Crystal & Symmetry & Case & Functional & Remark & Result \\
\hline
pristine anatase TiO$_{2}$(101) & - & surface O atom (bonded to 2 Ti, and to Al of the adsorbate; level with the adsorbate-free surface's top heavy atom) beside intact adsorbed AlMe2(OiPr), surface concentration Γ = 0.86 nm⁻² & r2SCAN+rVV10 & - & d$_{min}$(O–Ti) 1.92 Å; longest O–Ti bond length 1.97 Å; substrate–adsorbate bond distance d(O–Al) 1.86 Å \\
near-interface Si dangling bond (back bonds: 2 Si, 1 O) in Al$_{2}$O$_{3}$ on Si(001) & - & 0.6 Å into the Si from interface 1, the upper (001) face of Si against Al2O3, total charge 0, reaction: among the atoms of Si-H + HCl, a step that breaks Si-H and O-H and forms Si-Cl, Al-O and H-H & RPBE & one path at one site in one model; a more direct path may be much lower; not checked against measurements & relative energy of the transition structure (zero: neutral passivated defect alone + gaseous HCl) 1.87 eV \\
amorphous In-Zn oxide (In:Zn = 1:2) & - & O atom (bonded to 4 Zn; to 5 Zn without the defect; 3.43 Å from the defect) at interstitial H (charge -1; as a hydroxyl; nearest metals Zn at 2.2 Å, Zn at 2.4 Å, Zn at 2.5 Å, Zn at 2.5 Å and Zn at 2.6 Å) & LAK on r2SCAN geometries & such values missed their lab check; a learned potential made the glass; it may ionize in a larger cell; metals trap two of the electrons, and in HSE06 such forms are almost never as stable as charge +1; includes a lasting rearrangement of the glass & oxygen-17 quadrupolar coupling C_Q -2.48 MHz \\
copper (Cu) & Fm$\bar{3}$m, #225 & (100) cleavage through a layer of substitutional Ca on Cu sites, calcium sheet concentration 3.92/nm², equivalent to 1 in every 4 primitive planar cells, neutral supercell, split at an interlayer distance of 1.79 Å & PBEsol on rescaled r2SCAN geometries & not checked against measurements & change in work of separation per Ca solute atom vs. the undoped crystal, without surface relaxation -1.07 eV; rigid-block cohesive strength estimated at the separation of maximum traction in r2SCAN 19.0 GPa; relative change in cohesive strength vs. the pure crystal (estimated at the r2SCAN peak-stress separation) -23.8 % \\
OsAl & Pm$\bar{3}$m, #221 & suspended (111)-oriented film, 1.82 nm in thickness,, 21 atomic planes, both outermost planes Al, [1$\bar{2}$1] transport at 300 K & DFT (r2SCAN) & not checked against measurements & Sharvin conductance per width G$_{Sh}$/W at a Fermi-level offset of -0.2 eV 20.9 G₀/nm; Sharvin conductance per width G$_{Sh}$/W at a Fermi-level offset of -0.1 eV 20.2 G₀/nm; Sharvin conductance per width G$_{Sh}$/W at a Fermi-level offset of +0.1 eV 18.6 G₀/nm; Sharvin conductance per width G$_{Sh}$/W at a Fermi-level offset of +0.2 eV 17.4 G₀/nm \\
wurtzite aluminum nitride & P6$_{3}$mc, #186 & Zn$_\text{Al}$, charge 0, spin 1/2, about C3v symmetry, nucleus: N with 4 Al at 1.89 to 1.90 Å, 2.92 Å from the atom with the most spin, mean of 3 alike & hybrid DFT (HSE06) & - & spin-up minus spin-down p occupation in the atom's PAW sphere 0.032 electrons \\
initially bare Cu2O(111), after adsorbing 9.7 HCl per nm² & - & removal of one surface atom as H2O(g), 1.24 nm² cell & r2SCAN+rVV10 & not checked against measurements; a rebuilt layer, which a real surface needn't reach; an upper bound & energy required for removal at the least strongly held site found, any ligands being taken from the surface 0.85 eV \\
Si(100)-(2×1), with one OH and one H on each dimer, and every OH on the same side of the row & - & band of the bend of OH bonded to Si (mixed with the Si-O stretch of OH bonded to Si; motion of the slab's own bonds; 4 modes per cell), 1.2 nm² cell & DFT (PBEsol) & not checked against measurements & per-cell infrared absorption intensity for light polarized normal to the surface 56 km/mol \\